We ran scalar-relativistic r2SCAN on an isolated pair of neutral Br and Xe atoms (lowest electronic state found, the interaction energy over the bare nuclei's repulsion) (remark: not checked against measurements) and found that its screening function (1.3 Å apart) is 0.00380, its screening function (1.4 Å apart) is 0.00285, its screening function (1.5 Å apart) is 0.00214, its screening function (1.6 Å apart) is 0.00160, its screening function (1.8 Å apart) is 0.000903 and its screening function (2 Å apart) is 0.000489. When an O atom (of a hydroxyl; neighbours Zn at 2.14 Å (which has 5 O), In at 2.18 Å (6 O), In at 2.37 Å (6 O); H at 0.967 Å; 0.97 Å from the defect) at interstitial H (charge +1; as a hydroxyl; nearest metals Zn at 2.5 Å, Zn at 2.6 Å, In at 2.7 Å, In at 2.8 Å and Ga at 2.9 Å) in non-crystalline In–Ga–Zn oxide with [In]:[Ga]:[Zn] = 1:1:2 (1 eV broadening, energy scale calibrated to ZnO's measured peak) is calculated with r2SCAN with half a core hole (remark: such values missed their lab check; a learned potential made the glass; includes a lasting rearrangement of the glass), the onset of the O K-edge absorption (where the cross-section reaches 0.25 Mb) is 533.45 eV, the centroid of the O K-edge absorption (over 528 to 548 eV) is 539.76 eV, the peak energy of the O K-edge absorption (1st of 3 peaks) is 535.3 eV, the peak energy of the O K-edge absorption (2nd of 3 peaks) is 538.7 eV and the peak energy of the O K-edge absorption (3rd of 3 peaks) is 546.6 eV. When the F + Te system (two neutral atoms in free space) (lowest electronic state found, relative to the separate atoms) is calculated with scalar-relativistic MP2 (remark: not checked against measurements), the interaction energy (1.8 Å apart) is -3.552 eV. We ran r2SCAN meta-GGA on non-defect O atom near the interface of a-InGaZn4O7 with an a-HfO2 overlayer (1.0 Å into the amorphous HfO2 from interface 1, total charge +1, reaction: O-H → H on another O, sought towards the channel's middle) (remark: one path at one site in one model; only H's modes are counted, with one too many at the saddle; not checked against measurements) and found that its zero-point correction to the forward barrier (with hydrogen) is -0.101 eV, its zero-point correction to the forward barrier (with deuterium) is -0.072 eV, its zero-point correction to the reverse barrier (with hydrogen) is -0.103 eV, its zero-point correction to the reverse barrier (with deuterium) is -0.073 eV, its zero-point correction to the reaction energy (with hydrogen) is 0.002 eV and its zero-point correction to the reaction energy (with deuterium) is 0.001 eV. We ran r2SCAN meta-GGA on vacancy-mediated migration of ruthenium in Nb (Im-3m) (on Nb's site, paired with a vacancy of Nb) (remark: this method missed its lab check on differences between solutes) and found that its activation energy of diffusion with equilibrium vacancies is 4.34 eV and its activation energy of diffusion at a fixed vacancy concentration is 1.55 eV. When an O vacancy with added Se near the interface of amorphous SiO2 on amorphous InGaZnO4 (model 2) (1.2 Å into the amorphous InGaZnO4 from interface 1) is calculated with HISS (remark: one site in one model; the defect moves or rebonds away from this site; a nearby site is lower; a lower structure may be missing; its depth differs with its charge; not checked against measurements), the passivation reaction energy (negative if exothermic) exchanging atoms with trigonal Se (Fermi level at mid-gap of amorphous InGaZnO4) is 1.06 eV and the passivation reaction energy (negative if exothermic) from H2Se, releasing H2 (Fermi level at mid-gap of amorphous InGaZnO4) is 1.09 eV. We ran r2SCAN+rVV10 on the reaction N (adatom) + Si (top layer) → N (top layer) + Si (adatom) (an adatom's exchange into the top layer) on biaxially strained (+3.0%) clean Si(001)-(2×1) (2.51 nm² cell) (remark: a bare dimer is flat rather than buckled in some state; its electronic state is in doubt; on this stretched face a flat dimer may be lower) and found that its zero-point correction to the activation barrier is -0.04 eV. When in-plane Si diffusion in the Σ5 (310)/[001] symmetric tilt GB of BCC Mo is calculated with r2SCAN meta-GGA (remark: this method missed its lab check), the migration barrier of the Si interstitial or interstitialcy (along [001]) is 1.82 eV and the migration barrier of the Si interstitial or interstitialcy (along [1-30]) is 1.82 eV.